Compound & Symmetry & System & Method & Remark & Result \\
\hline
MgInVCl$_6$ (11$\bar{2}$0) & P312, #149 & d$_{slab}$ = 12.6 Å & optB88-vdW & - & density of states within about 0.2 eV of the Fermi energy 0.456 states/eV per atom; spin polarisation near the Fermi level 100 %; largest local spin magnetic moment μ$_{spin}$ 2.064 μB \\
LaPdCuSn2 & P21/m & (100) surface, 9.1 Å film & mBEEF & - & density of states within about 0.2 eV of the Fermi energy 0.610 states/eV per atom \\
V$_2$MoCr (110) & P4/mmm, #123 & d$_{slab}$ = 4.2 Å & GGA-PBEsol & - & density of states within about 0.2 eV of the Fermi energy 1.369 states/eV per atom \\
CaYPd$_4$Al$_2$ (11$\bar{2}$0) & P$\bar{6}$m2, #187 & d$_{slab}$ = 4.3 Å & r²SCAN+D3(BJ) & doubtful & density of states within about 0.2 eV of the Fermi energy 0.534 states/eV per atom \\
Mn$_3$Ga$_4$ (0001) & R$\bar{3}$m, #166 & d$_{slab}$ = 13.0 Å & r²SCAN & - & density of states within about 0.2 eV of the Fermi energy 0.422 states/eV per atom; spin polarisation near the Fermi level -16.44 %; largest local spin magnetic moment μ$_{spin}$ 3.289 μB \\
LaO$_3$ & Cmcm, #63 & - & DFT-LDA & - & density of states within about 0.2 eV of the Fermi energy 0.182 states/eV per atom \\
CaIrIn$_2$ (001) & Cmcm, #63 & d$_{slab}$ = 8.0 Å & vdW-DF-C09 & - & density of states within about 0.2 eV of the Fermi energy 0.517 states/eV per atom \\
L12 AgCu$_3$ & Pm$\bar{3}$m, #221 & - & r²SCAN+rVV10 & - & density of states within about 0.2 eV of the Fermi energy 0.297 states/eV per atom \\
Ti$_5$ZnSb$_2$ (101) & I4/mcm, #140 & d$_{slab}$ = 11.4 Å & OFR2 & - & density of states within about 0.2 eV of the Fermi energy 1.025 states/eV per atom \\
WMoC$_2$ (100) & Imm2, #44 & d$_{slab}$ = 7.2 Å & EV93 & doubtful & density of states within about 0.2 eV of the Fermi energy 0.393 states/eV per atom \\
SrAu3Sn2 & C2/m & (001) surface, 13.2 Å film & HSE & - & density of states within about 0.2 eV of the Fermi energy 0.251 states/eV per atom \\
LaRuCoB$_2$ (100) & I$\bar{4}$m2, #119 & d$_{slab}$ = 7.5 Å & BEEF-vdW & - & density of states within about 0.2 eV of the Fermi energy 0.547 states/eV per atom \\
Nb$_6$CN$_2$ (10$\bar{1}$0) & P$\bar{3}$1m, #162 & d$_{slab}$ = 18.4 Å & HSE & - & density of states within about 0.2 eV of the Fermi energy 0.439 states/eV per atom \\
NbCrTe$_5$ (001) & P2$_1$/m, #11 & d$_{slab}$ = 20.1 Å & r²SCAN & - & density of states within about 0.2 eV of the Fermi energy 0.256 states/eV per atom; spin polarisation near the Fermi level 41.73 %; largest local spin magnetic moment μ$_{spin}$ 3.241 μB \\
TaRh$_2$Zn (100) & I4/mmm, #139 & d$_{slab}$ = 10.2 Å & HISS+SOC & - & density of states within about 0.2 eV of the Fermi energy 0.451 states/eV per atom \\
Cr$_2$B (010) & Fddd, #70 & d$_{slab}$ = 5.5 Å & HSE & - & density of states within about 0.2 eV of the Fermi energy 0.383 states/eV per atom \\